First-principles data

Compound & Symmetry & Case & Theory & Mean relative phonon linewidth at 600 K (BTE, r2SCAN) [%] \\
\hline
CaY₂O₄ & Pnma, orthorhombic & temperature: 600 & Boltzmann equation in r²SCAN & 8.53 \\